First-principles data

crystal  case  functional  remark  mixing energy relative to isostructural GeC and SnC sheets [meV per atom]
ordered Sn0.5Ge0.5C  free-standing 2D crystal  SCAN  doubtful: it includes the strain energy of another functional's geometry  51.32